compound & space group & system & theory & energy of formation [eV/atom] \\
\hline
ScMo2O6 & P42/mnm & no spin & r2SCAN meta-GGA & -2.52 \\
CaPdSn2 & Cmcm & - & r2SCAN meta-GGA & -0.69 \\
Ti3Os2Zn & P4/mmm & - & r2SCAN meta-GGA & -0.62 \\
ScTaOs$_{2}$ & Fm$\bar{3}$m & - & r2SCAN meta-GGA & -0.61 \\
CuAlO2 & I-42d & - & r2SCAN meta-GGA & -2.08 \\
perovskite HoCrO$_{3}$ & - & - & r2SCAN meta-GGA & -3.25 \\
Pt$_{5}$Cu$_{2}$Sn & P4/mmm & - & r2SCAN meta-GGA & -0.24 \\
AgPN2 & I-42d & - & r²SCAN+rVV10 & -0.23 \\
CaAgSi$_{2}$ & Cmcm & - & r2SCAN meta-GGA & -0.35 \\
Rh$_{2}$Zn$_{3}$ & I4/mmm & - & r2SCAN meta-GGA & -0.41 \\
Ba$_{2}$Y$_{2}$O$_{5}$ & Pbam & - & r2SCAN meta-GGA & -3.35 \\
Cs$_{2}$TiGe$_{3}$O$_{9}$ & P6$_{3}$/m & - & r²SCAN+rVV10 & -2.28 \\
Sr3CuFe2O8 & Pmm2 & - & r²SCAN+U & -2.17 \\
Nb$_{3}$Fe$_{8}$Al & P3m1 & - & r2SCAN meta-GGA & -0.07 \\
Y$_{4}$Ge$_{3}$ & I$\bar{4}$3d & - & DFT (PBEsol) & -0.94 \\
RuSb$_{2}$O$_{6}$ & P4$_{2}$/mnm & - & r2SCAN meta-GGA & -1.31 \\
ZnScGaO4 & R3m & - & r²SCAN+rVV10 & -2.63 \\
Mg2PtSi2 & C2/m & - & r2SCAN meta-GGA & -0.53 \\
ZrNiAl-type TbPdAl & - & - & r2SCAN meta-GGA & -0.92 \\
Ho$_{3}$NTe$_{3}$ & Pnma & - & HSE06 hybrid DFT & -1.67 \\
Nb$_{5}$Ge$_{3}$C & P6$_{3}$/mcm & - & r2SCAN meta-GGA & -0.61 \\
Li2BeSiS4 & I-4 & - & r²SCAN+rVV10 & -1.23 \\
Hf$_{3}$Zr$_{5}$N$_{8}$ & R$\bar{3}$m & - & r2SCAN meta-GGA & -1.92 \\
HfNb$_{3}$C$_{4}$ & Pm$\bar{3}$m & - & r2SCAN meta-GGA & -0.75 \\
Ba$_{4}$Ce$_{2}$In$_{2}$O$_{11}$ & Pm & - & r²SCANh & -2.89 \\
LuZn$_{3}$As$_{3}$ & P6$_{3}$/mmc & - & HSE06 hybrid DFT & -0.63 \\
Tb$_{2}$Fe$_{3}$Al & P2$_{1}$ & - & r2SCAN meta-GGA & -0.11 \\
Cs$_{2}$CdTe$_{2}$ & Ibam & - & HSE06 hybrid DFT & -1.04 \\
La4IrSe3 & Cmmm & - & optB86b-vdW & -1.69 \\
Ca$_{2}$Pd$_{3}$Sb$_{4}$ & I4/mmm & - & r2SCAN meta-GGA & -0.77 \\
Zr$_{4}$NbZn$_{3}$ & P4/mmm & - & r2SCAN meta-GGA & -0.21 \\
ZrTiC$_{2}$ & R$\bar{3}$m & - & r2SCAN meta-GGA & -0.93 \\